Q: What does PBE+D3(BJ) give for a free-standing 2D crystal of monoclinic HfTaSe4 in P2/m (2 layers)?
A: The density of states within about 0.2 eV of the Fermi level is 0.374 states/eV per atom.

Q: What does DFT-PBE give for Ge substituting for Sb in Ga2SbAs in Pmm2 (under -0.8% of biaxial strain in the (100) plane ({110} on the underlying cubic axes), 25% Ge)?
A: The computed gap between filled and empty levels is 0.000 eV.

Task: estimate the DFT (r2SCAN) result for a Bi-for-Se substitution (site 3 of 5) in trigonal Ti2ZrSSe5 in P3m1 (5% Bi).
Answer: density of states within about 0.4 eV of the Fermi level 0.295 states/eV per atom

Task: estimate the DFT (LDA) result for cubic Ba2ZrNbO6 in Fm-3m (remark: doubtful).
Answer: density of states within about 0.4 eV of the Fermi level 0.207 states/eV per atom

Task: estimate the MACE-MPA-0 (machine-learned potential) result for orthorhombic HfTiV2O8 in C222 (remark: doubtful: the cell and its end members may not have kept one structure).
Answer: energy of mixing from TiVO4 and HfVO4 in the I-4m2 structure -2.076 meV/atom

Task: estimate the PBE0@PBE result for a (10-10)-oriented hexagonal MgZnSe2 surface in P63mc (10.8 Å film).
Answer: electron affinity 3.44 eV

Task: estimate the PET-OMat-S (machine-learned potential) result for a neutral Ga-site vacancy (next to 3 N) in trigonal Ga3AlN3As in P3m1 (32-atom cell, from the pure elements).
Answer: formation energy 0.20 eV

Task: estimate the DFT-PBEsol result for tetragonal Fe2NiPt5 in I4/mmm.
Answer: volume 13.8 Å³ per atom

Task: estimate the RPBE result for a Cd-for-Zn substitution in rhombohedral ZnAl3C3 in R3m (14.3% Cd) (remark: doubtful).
Answer: density of states within about 0.4 eV of the Fermi level 0.391 states/eV per atom

Task: estimate the PBEsol+D3(BJ) result for a (001)-oriented orthorhombic SrCaGe surface in Pnma (9.2 Å film) (remark: doubtful: it includes the strain energy of another functional's geometry).
Answer: surface energy 1.01 J/m²

Task: estimate the DFT (r2SCAN) result for a (001)-oriented monoclinic WTiO4 surface in P21/c (5.0 Å film).
Answer: ionization potential 4.99 eV

Task: estimate the HSE06@PBE result for a (010)-oriented orthorhombic Au2S3 surface in Fdd2 (7.2 Å film).
Answer: computed band gap 1.03 eV

Q: What does SevenNet-0 (machine-learned potential) give for a neutral Bi vacancy (site 2 of 2) in a sheet of GeBi2Te4 (under +1% of biaxial strain in its plane, 28-atom cell, from the pure elements)?
A: The formation energy is 1.05 eV.

Q: What does DFT (r2SCAN) give for monoclinic TaWGe2Si2 in C2/m?
A: The density of states within about 0.2 eV of the Fermi level is 0.247 states/eV per atom.

Task: estimate the DFT-PBE result for an As-for-Si substitution (site 3 of 4) in rhombohedral CoNi3Si8 in R-3m (4.17% As).
Answer: density of states within about 0.4 eV of the Fermi level 0.257 states/eV per atom

Task: estimate the SevenNet-l3i5 (machine-learned potential) result for Mo2CoNi in Pmmm.
Answer: formation energy 0.05 eV per atom